Q: What does r2SCAN+rVV10 give for Rb3Sc3TiSe8 in No. 166?
A: The E_f is -1.75 eV/atom.